DFT results

Within PBEsol, WTiV$_2$Si$_4$ (space group Pmm2, No. 25) (-0.75% biaxial strain parallel to (100)) is found to have a density of states within about 0.2 eV of the Fermi energy of 0.477 states/eV per atom, a total energy per atom referenced to zero strain of 1.076 meV atom⁻¹ and a mean biaxial stress (tension positive) of -1.595 GPa.
calcite-type SrCO3 (space group R-3c) (+3% uniaxial strain along [1-100], other dimensions held) was studied in r2SCAN, where its calculated min. direct gap equals 5.319 eV.